{"compound": "anosovite-type Ta3N5", "system": "germanium dopant on a tantalum site (Ge_Ta), site 8f (6 × N, mean bond length 2.09 Å)", "method": "DD-RSH-CAM", "remark": "this charge state isn't settled", "nearest-neighbor Ge-N distance (charge state +3) [angstrom]": 1.90, "Ge off-site displacement, q = +3 [angstrom]": 0.29, "nearest-neighbor Ge-N distance (charge state +2) [angstrom]": 1.88, "Ge off-site displacement, q = +2 [angstrom]": 0.30, "nearest-neighbor Ge-N distance (charge state -1) [angstrom]": 1.85, "Ge off-site displacement, q = -1 [angstrom]": 0.13}
{"compound": "BN", "space_group": "F-43m", "system": "Ge on B's site", "method": "DD-RSH-CAM", "nearest-neighbor Ge-N distance (charge state +1) [angstrom]": 1.75, "Ge off-site displacement, q = +1 [angstrom]": 0.00, "nearest-neighbor Ge-N distance (charge state 0) [angstrom]": 1.76, "Ge off-site displacement, q = 0 [angstrom]": 0.13}
{"compound": "Al7GaN8", "space_group": "Cm", "system": "germanium dopant on an aluminum site (Ge_Al), ordered alloy, Wyckoff position 4b, coordinated by 4 N at an average distance of 1.89 Å", "method": "r²SCAN", "remark": "this charge state isn't settled", "nearest-neighbor Ge-N distance (charge state 0) [angstrom]": 1.97, "Ge off-site displacement, q = 0 [angstrom]": 0.17, "nearest-neighbor Ge-N distance (charge state -1) [angstrom]": 2.00, "Ge off-site displacement, q = -1 [angstrom]": 0.03}